First-principles data

YMg2ZrAu4 (space group P4/mmm) | r²SCAN | resistivity at 300 K (a) 27 μΩ cm | resistivity at 300 K (c) 23 μΩ cm
Mg2PN3 (space group Cmc21), holes | r2SCAN + spin-orbit coupling | highest power factor over relaxation time (300 K) 12 ×10¹⁰ W/(m K² s) | highest power factor over relaxation time (600 K) 37 ×10¹⁰ W/(m K² s) | highest power factor over relaxation time (900 K) 61 ×10¹⁰ W/(m K² s)
MgCd4O5 (space group I-4), holes | r2SCAN + spin-orbit coupling (remark: The undoped crystal's own electrons and holes change the coefficient by 10 μV/K or more up to 10¹⁸ per cm³ at 600 K and up to 10¹⁹ at 900 K, and the second set's often at heavier doping and lower temperature too. Those values, of which some even have their sign reversed, hang on the gap, and on giving electrons and holes the same relaxation time. r2SCAN usually makes a gap too narrow. HSE06 gives these bands a gap of 1.62 eV) | Seebeck coefficient at 900 K (doping 1e+18 per cm³) -272 μV/K | Seebeck coefficient at 900 K (doping 1e+19 per cm³) 314 μV/K | Seebeck coefficient at 900 K (doping 1e+20 per cm³) 436 μV/K | Seebeck coefficient at 900 K (doping 1e+21 per cm³) 244 μV/K
Ba4Ir3NbO12 (space group R-3m) | r²SCAN | calculated least direct gap with spin-orbit coupling 0.66 eV